{"formula": "BaSrHg2P2", "sg": "P-3m1", "xc": "r2SCAN", "cell volume per atom [A^3/atom]": 27}